* CaSe2 (C2/c): AM05 V/N 25.3 Å³ per atom
* Pt4Ni6LiAu (I4/mmm), on the lattice of Pt4Pd6LiAu: TM DOS within ~0.4 eV of E_F 1.230 states/eV per atom, spin polarisation in the vicinity of the Fermi level -57.56 %, maximum local spin moment 0.855 μB
* CoMn₃Ni₄ (P4/mmm): PBEsol+SOC (remark: not the ground state) DOS within ~0.2 eV of E_F 1.370 states/eV per atom, maximum local spin moment 1.740 μB, largest magnitude of the atomic orbital moment μ_L 0.080 μB
* Au₂Ga₂Se₃S (Pm): r²SCAN+D3(BJ) conduction-band effective mass 0.28 m₀
* MgCdHg2S4 (I-42m): GLLB-SC calculated min. direct gap 1.837 eV
* TiRhAs (F-43m), +2% uniaxial strain along [111]: GW (G0W0 from HSE06) calculated energy gap 1.35 eV
* LiZn₃ (P6₃/mmc): PBEsol DOS within ~0.2 eV of E_F 0.242 states/eV per atom
* Na₃Pd (I4/mmm): LDA calculated energy gap 0.00 eV
* Sn₂TiS₃Se₃ (P3m1): HSE06 calculated energy gap 1.04 eV
* Sn₂CuIn (P4/mmm): r²SCAN+rVV10 DOS within ~0.2 eV of E_F 0.402 states/eV per atom
* BaIrGeO₆ (P312): MACE-MPA-0 (machine-learned potential) (remark: not the ground state) elastic stiffness constant C44 30.62 GPa, Poisson's ratio (Hill) 0.341, polycrystalline longitudinal elastic wave velocity v_l 4.600 km/s, transverse sound velocity v_t of the polycrystalline aggregate 2.261 km/s, Debye characteristic temperature from elastic data 304.8 K
* In₂Al₂N₃Sb (Pm), +1.5% biaxial strain in the (100) plane: PET-OMat-S (machine-learned potential) lowest q = 0 optical phonon frequency ν_opt (minus sign if imaginary) 65.91 cm⁻¹